Calculated properties

We ran transition-state theory on HSE06-D3(BJ)//r²SCAN+rVV10 on the reaction O-H* + Si(OMe)4 → O-Si(OMe)3* + MeOH (first ligand exchange) on OH-terminated α-cristobalite SiO$_2$(101) with 4.9 OH nm⁻² as single silanols (1.63 nm² cell) (remark: r2SCAN+rVV10 missed its lab check on barriers; a higher saddle may lie on the way) and found that its log10 of the rate constant (s⁻¹) for reaction from the adsorbed state at 100 °C is -2.8, its log10 of the rate constant (s⁻¹) for reaction from the adsorbed state at 200 °C is 0.2, its log10 of the rate constant (s⁻¹) for reaction from the adsorbed state at 300 °C is 2.2 and its log10 of the rate constant (s⁻¹) for reaction from the adsorbed state at 400 °C is 3.6.